Calculated properties

Task: estimate the r²SCAN result for YLiAu4 (R3m, #160).
Answer: ρλ along the c-axis 33.90 10⁻¹⁶ Ω m²